Simulation summary

Compound, Space group, Theory, Remark, net magnetic moment μ [μB/atom]
Ba2Mg(BO3)2, No. 166, HSE, -, 0.00
Na5AuBi2, No. 187, r2SCAN+rVV10, -, 0.00
NaLi2Ir, No. 225, DFT-LDA, -, 0.00
Pt2Ga, No. 225, r²SCAN, -, 0.00
LiMgIn2, No. 216, GGA-PBEsol, -, 0.00
K2GeTe3, P-1, r2SCAN+rVV10, -, 0.00
Er5Sc11O24, No. 2, GGA-PBEsol, 4f moments left out, 0.00
RbKWO4, C2/m, r2SCAN+rVV10, -, 0.00